- L12 UTl3, lanthanum atom occupying a uranium lattice site, 1 in 8: r²SCAN density of electronic states g(E) within roughly 0.4 eV on either side of the Fermi level 0.553 states/eV per atom, DOS spin polarization near EF 3.62 %, net magnetic moment of the simulation cell (spin only) 2.374 μB, largest atomic spin magnetic moment 2.694 μB
- RuRh3, (100)-oriented film, about 8 Å thick, with Fe for the outermost Ru: AM05 magnetization M 0.5 Bohr magnetons per atom
- monoclinic Mo2SnSe6 (space group Cm), neutral tin-on-molybdenum antisite defect (site 2 of 2), 27-atom cell: DFT-LDA (remark: doubtful: the cells may differ in a second way, such as a distortion that only some of them made, so their differences needn't come from the stated change) density of electronic states g(E) within roughly 0.4 eV on either side of the Fermi level 0.318 states/eV per atom
- Cu2HgSiSe2Te2 (space group C2), Cl substituting for Se, 1 in 8: HSE calculated widest band gap in the vicinity of the Fermi level 0.752 eV, calculated electronic gap between occupied and empty levels 0.000 eV
- Cu4MnNiGe2S8 (space group Amm2): GGA-PBEsol magnetization M 0.3 Bohr magnetons per atom
- monoclinic SnGe3Si12 (space group Cm), neutral vacant silicon site (site 3 of 12), 48-atom cell: HSE (remark: doubtful: the moment doesn't fit the electron count, so bands are partly filled on this k-mesh) calculated electronic gap between occupied and empty levels 0.000 eV, net magnetic moment of the simulation cell (spin only) 1 μB, largest atomic spin magnetic moment 0.159 μB
- orthorhombic Ga2AlN2P (space group Imm2), neutral vacant aluminum site, 30-atom cell, from the pure elements: mBEEF (remark: doubtful: it includes the strain energy of another functional's geometry) defect formation enthalpy ΔHf 3.9 eV
- tetragonal Rb2AgAuH6 (space group I4/mmm): GGA-PBEsol softest optical mode frequency at q = 0 (negative if unstable) 51.14 cm⁻¹
- hexagonal BaGeAs (space group P-6m2), (11-20) slab, 18.3 Å film: r²SCAN mean nearest-neighbor separation 2.768 Å, geometric slab thickness excluding atomic radii 17.34 Å, smallest interatomic separation 2.438 Å
- orthorhombic LaPtGa2 (space group Cmcm): optB88-vdW calculated band-gap energy 0.0 eV
- Mn3Rh, (111) film, about 8 Å thick, with Ir for the outermost Mn: HSE (remark: doubtful) density of electronic states g(E) within roughly 0.2 eV on either side of the Fermi level 0.668 states/eV per atom
- tetragonal Nb5WMn4 (space group P4/mmm), (101) slab, 12.0 Å film: GGA-PBEsol density of electronic states g(E) within roughly 0.2 eV on either side of the Fermi level 0.738 states/eV per atom, DOS spin polarization near EF -3.35 %, largest atomic spin magnetic moment 3.555 μB
- orthorhombic BaMg2S3 (space group Immm), selenium atom occupying a sulfur lattice site (6-fold site), 1 in 27: HSE energy of substitution 0.2 eV
- orthorhombic NaHF2 (space group Pnnm), (001) slab, 5.2 Å film: SevenNet-0 (machine-learned potential) surface energy 0.3 J m⁻²
- tetragonal MgCdPbHgSe4 (space group I-4): DFT-LDA average electron effective mass 0.60 m₀
- hexagonal Hf2S (space group P6_3/mmc), (11-20) slab, 8.4 Å film: HSE (remark: doubtful: it includes the strain energy of another functional's geometry) surface energy 2.0 J m⁻²
- orthorhombic CaF2 (space group Pnma), neutral vacant fluorine site (4-fold site), 24-atom cell: r²SCAN net magnetic moment of the simulation cell (spin only) 1 μB, largest atomic spin magnetic moment 0.050 μB
- rhombohedral Ti4WAl2C3 (space group R3m), neutral vacant tungsten site, 40-atom cell: HSE density of electronic states g(E) within roughly 0.4 eV on either side of the Fermi level 0.256 states/eV per atom
- MnPt3O8, 2D form: r²SCAN EA 5.8 eV
- monoclinic CaY3Zr2N6 (space group C2/m), neutral vacant nitrogen site (next to 1 Ca, 3 Y and 2 Zr), 36-atom cell, from the pure elements: PET-OMAD-S (machine-learned potential) defect formation enthalpy ΔHf 4.1 eV
- hexagonal TaCo3 (space group P6_3/mmc), (10-10) slab, 8.8 Å film: HSEsol density of electronic states g(E) within roughly 0.2 eV on either side of the Fermi level 0.344 states/eV per atom, DOS spin polarization near EF -26.05 %, largest atomic spin magnetic moment 1.893 μB
- Cu2InAlS2Se2 (space group C2), neutral Cu vacancy (site 1 of 2), 32-atom cell, from the pure elements: rMS-RPBEl (remark: doubtful: it includes the strain energy of another functional's geometry) defect formation enthalpy ΔHf 0.3 eV
- cubic NaCaP (space group F-43m), (110) slab, 4.7 Å film: sX-LDA EA 2.6 eV
- InAl3As4 (space group P3m1), (11-20) surface, 4.1 Å film: N12-SX EA 3.2 eV